r2SCAN, for the best-conducting or the mean polarisation run on AuGa4 in Im-3m finished: Epl of the lowest plasmon mode (best-conducting or average polarization) = 12.73 eV
r2SCAN+rVV10, for the best-conducting or the mean polarisation run on Zr2PCl2 in R-3m, wavelength: 633, thickness: 10 (remark: above a zero of ε1 at 2.28 eV that is too damped to count) finished: Epl of the lowest plasmon mode (best-conducting or average polarization) = 9.26 eV
r2SCAN, for the best-conducting or the mean polarisation run on Hf4ON4 in I4/m, wavelength: 633, thickness: 10 finished: Epl of the lowest plasmon mode (best-conducting or average polarization) = 2.63 eV
r2SCAN+rVV10, for the best-conducting or the mean polarisation run on BaZnSb8 in P4/nmm finished: Epl of the lowest plasmon mode (best-conducting or average polarization) = 13.97 eV
r2SCAN, for the best-conducting or the mean polarisation run on RbCo2As2 in I4/mmm (remark: above a zero of ε1 at 0.91 eV that is too damped to count) finished: Epl of the lowest plasmon mode (best-conducting or average polarization) = 11.07 eV
r2SCAN, for the best-conducting or the mean polarisation run on Sr2Mg2Rh in P4/nmm finished: Epl of the lowest plasmon mode (best-conducting or average polarization) = 7.27 eV
r2SCAN+rVV10, for the best-conducting or the mean polarisation run on KTlC4 in P-3m1 finished: Epl of the lowest plasmon mode (best-conducting or average polarization) = 6.93 eV
PBEsol, for the best-conducting or the mean polarisation run on YZrSe2 in R-3m, wavelength: 633, thickness: 10 finished: Epl of the lowest plasmon mode (best-conducting or average polarization) = 18.17 eV